DFT results

[r2SCAN+rVV10] RaAsS3 (space group C2/m): atomic volume = 28.0 Å³ per atom
[r2SCAN+rVV10] Sr3As14 (space group P21/c): total magnetic moment per atom = 0.00 μ_B/atom
[r2SCAN] tin monosulfide (space group P213): total magnetic moment per atom = 0.00 μ_B/atom
[r2SCAN] TiZrSr2O6 (space group P21/c): static relative permittivity = 74.6
[r2SCAN] LiIr (space group R3m): calculated density = 12.48 g cm⁻³, E_compound − E_competing phases = 25 meV atom⁻¹, cohesive energy = 4.61 eV per atom, total density of states (TDOS) at EF = 0.60 per eV per atom
[r2SCAN] Cu2MnP2 (space group P-4m2): vF (rms) = 5.37 10⁵ m/s, difference in squared plasma frequency (majority spin minus minority spin) = 0.0 eV²
[HSE06] CsTeO2F (space group Cm): calculated bandgap energy = 3.38 eV
[r2SCAN+rVV10] γ-platinum dibismuthide: solar-weighted absorptance of a planar surface = 36 %
[r2SCAN] BeMg4Si10O25 (space group Cc) (remark: without LO-TO splitting): top zone-centre optical mode = 1250 1/cm
[r2SCAN with independent particles and HSE06's gap, at 589 nm] BaHf2SnO6 (space group R3m): double refraction at 589 nm (if that is longer than the direct-gap wavelength) = 0.053, sub-direct-gap refractive index n(589 nm) = 2.21
[r2SCAN] SnNi2Sc2 (space group P4/mbm): width of the hyperbolic energy window = 0.00 eV, CIE 1976 a,b chroma = 2, perceptual lightness L* = 78, CIELAB a* = 2, b* (yellowness/blueness) = 0.00, minimum principal-axis plasma energy ħω_p,min = 3.05 eV
[HSE06] SnCdTeO6 (space group R3): total magnetic moment per atom = 0.00 μ_B/atom
[r2SCAN, of the electrons alone] IrRhI4Cl2 (space group C2): birefringence = 0.726, n = 2.525
[r2SCAN] Ac2RhTl4In4 (space group P4/mmm): calculated density = 10.04 g cm⁻³, E_compound − E_competing phases = 6 meV atom⁻¹, cohesive energy = 3.21 eV per atom, total density of states (TDOS) at EF = 0.39 per eV per atom
[r2SCAN] SnSiO4 (space group Cmmm): atomic volume = 9.8 Å³ per atom
[r2SCAN] CaBi2O4 (space group I4/mmm): electron band mass = 0.30 m₀
[r2SCAN] YZr2S4 (space group C2/m): atomic volume = 21.1 Å³ per atom
[an independent-particle absorption spectrum (r2SCAN+rVV10, shifted to HSE06's gap)] TiBr2Cl4 (space group P1): optical anisotropy Δn (589 nm) = 1.477, refractive index at 589 nm = 2.44, calculated absorption onset offset E_onset − Eg = 0.00 eV
[PBEsol] AlSc3Br3 (space group Pm-3m): atomic volume = 23.2 Å³ per atom
[r2SCAN+rVV10] cesium metaphosphate (space group P21/c): maximum phonon frequency ω_max at the Gamma point (no NAC) = 1275 1/cm, Raman efficiency of the most intense line between 120 and 400 cm⁻¹ = 14.5 10⁻⁹ per cm and steradian, combined scattering efficiency of all Raman peaks from 120 to 400 cm⁻¹ (longitudinal optical phonons omitted) = 36.6 10⁻⁹ per cm and steradian, peak area of the strongest Raman mode in the 120–400 cm⁻¹ region normalized to the area of the entire spectrum = 10 %
[r2SCAN+rVV10] SnAuBaSb (space group Cmcm): E_f = -0.75 eV per atom
[r2SCAN+rVV10] CuPt2Fe3 (space group Cmmm): E_f = -0.20 eV per atom
[r2SCAN] CdTi3B4 (space group P-6m2): atomic volume = 11.2 Å³ per atom
[r2SCAN with spin-orbit coupling] SnPbKH (space group P3m1): fraction of the CBM spin texture along a single axis (r2SCAN) = 50 %, conduction-band-edge spin splitting calculated with r²SCAN = 82 meV, VB-edge spin splitting Δv from r2SCAN = 0.000 meV, CBM Rashba splitting parameter calculated with r²SCAN = 3.63 eV Å, valence-band-edge Rashba constant calculated with r²SCAN = 0.04 eV Å